According to transition-state theory on rev-vdW-DF2//r2SCAN+rVV10, the reaction HfCl4 → HfCl3* + Cl* at a full inhibitor layer of aniline (bound by aniline → C6H6N* + H*; 1.7 per nm²) on clean RuO2 (110) facet (1.18 nm² surface unit cell, gas-phase pressure of 10 Pa) (remark: not checked against measurements; an unconfirmed saddle; its electronic state is in doubt; r2SCAN+rVV10's magnetism here may be an artefact; the inhibitors move aside, over an unknown barrier; with estimated vibrations) has a log10 of the reverse rate constant in s⁻¹ (250 °C) of 10.9 and a log10 of the forward rate per site in s⁻¹, ignoring the reverse reaction (250 °C) of 4.1.